wurtzite copper monoiodide by the RPA on formation and cohesion (on r²SCAN's orbitals) => E_f (RPA) -0.31 eV/atom, cohesive energy E_coh from ACFDT-RPA 2.53 eV/atom; vs experiment: CuI (F-43m): cohesive energy = 2.65 eV per atom; CuI (cubic, F-43m): formation enthalpy = -68 kJ/mol (298 K)
scandium orthoaluminate (ScAlO3) (space group Cmcm, No. 63) by the RPA on formation and cohesion (on r²SCAN's orbitals) => E_f (RPA) -3.56 eV/atom, cohesive energy E_coh from ACFDT-RPA 6.46 eV/atom
LiSc2S3 (space group P-3m1) by the RPA on formation and cohesion (on r²SCAN's orbitals) => E_f (RPA) -2.02 eV/atom, cohesive energy E_coh from ACFDT-RPA 4.94 eV/atom